Computed values

cubic diamond (C), point defect Se_C, net spin 1 μB at charge +1 and 0 μB at charge 0 / r²SCAN (remark: such values missed their lab check) / emission width at 0 K (electron capture at charge +1): 0.28 eV / emission width at 0 K (hole capture at charge 0): 0.33 eV
adsorbate-free Al(111), adsorbed product of the step SiH4 → SiH3* + H*, coverage 0.91 per nm² / r²SCAN on r²SCAN+rVV10 geometries (remark: the product may have lower forms) / work function with the adsorbate: 4.53 eV
amorphous In-Ga-O with In:Ga = 1:2, O atom (bonded to 2 In and 2 Ga; 3.02 Å from the defect) at an O vacancy (charge +2; the missing O was bonded to 1 In and 2 Ga; nearest metals Ga at 1.8 Å, In at 2.1 Å, Ga at 2.6 Å, Ga at 3.2 Å and In at 3.3 Å) / r²SCAN (remark: not checked against measurements; a learned potential made the glass; includes a lasting rearrangement of the glass; without the cell's charged background, about 0.2 eV higher per unit of positive charge; with the core hole its sign may differ) / initial-state O 1s binding-energy shift (relative to its element's mean in the defect-free film): 0.16 eV / initial-state O 1s binding-energy shift (relative to the same atom without the defect): 0.34 eV
AlN, Ca_Al-B_Al, charge +1, spin 1, about C1 symmetry, nucleus: Al with 4 N at 1.87 to 1.90 Å, 4.31 Å from the atom with the most spin / HSE06 / quadrupole coupling eQVzz/h of ²⁷Al: 6.67 MHz / field-gradient asymmetry η: 0.43 / net spin on the atom (in its Voronoi cell): -0.005 electrons / net s spin on the atom (in its PAW sphere): -0.003 electrons / net p spin on the atom (in its PAW sphere): -0.006 electrons / net d spin on the atom (in its PAW sphere): 0.004 electrons
monoclinic HfO2 (P2_1/c, monoclinic), Sr_Hf-N_O, in its lowest form at each charge / r²SCAN (remark: not checked against measurements) / lowest principal value of the elastic dipole (positive if it expands the crystal) (charge +3, Fermi level at the valence band top): 10.3 eV / middle principal value of the elastic dipole (positive if it expands the crystal) (charge +3, Fermi level at the valence band top): 21.6 eV / highest principal value of the elastic dipole (positive if it expands the crystal) (charge +3, Fermi level at the valence band top): 26.6 eV
initially clean GaAs(110) with 5.9 Cl atoms added per nm², recoil ejection of GaCl from the surface, kick along the outward normal to the group GaCl as a whole, which has 2 Ga-As and 1 Ga-Cl bonds to the surface and whose Ga lies 1.95 Å below the highest atom, 1.35 nm² cell at 0 K / PBEsol on r²SCAN geometries (remark: not checked against measurements) / frozen-atom removal energy (to take neutral GaCl far away with every atom frozen): 3.30 eV
Ni2Si (Pnma, orthorhombic), Co2Si-type structure, axes b < a < c, in tension along [001], other stresses relaxed / PBEsol (remark: not checked against measurements) / engineering tensile strain at the peak stress: 14.4 %
wurtzite ZnO (P63mc), In on Zn's site next to N on O's site, charge +1, spin 1/2, about C1 symmetry, nucleus: O with 4 Zn at 1.97 to 1.99 Å, 3.14 Å from the atom with the most spin / HSE06 / isotropic ¹⁷O hyperfine coupling a: -8.21 MHz / axial ¹⁷O hyperfine coupling b (A∥ = a + 2b): -5.95 MHz / quadrupole coupling eQVzz/h of ¹⁷O: 0.34 MHz / field-gradient asymmetry η: 0.85 / net spin on the atom (in its Voronoi cell): 0.033 electrons / net s spin on the atom (in its PAW sphere): 0.001 electrons